Calculated properties

When AgTaSb2S6 [P21] is calculated with r2SCAN+rVV10, the atomic volume is 23 Å³/atom.